Simulation summary

compound  symmetry  system  functional  room-temperature width of the acceptor's emission band [eV]  defect's Huang-Rhys factor
monoclinic BaSnS$_2$  P2$_1$/c  In replacing Sn (In$_\text{Sn}$)  the study of a defect (r2SCAN, along one configuration coordinate)  0.45  30.0